{"formula": "polar o-HfO2 with 12.5% of the cations replaced by Tm and 3.12% of the O sites left vacant as compensation", "case": "stress-free, Hf28Tm4O62 SQS supercell, one configuration", "xc": "r2SCAN+rVV10", "mean bond length of O [Å]": 2.136}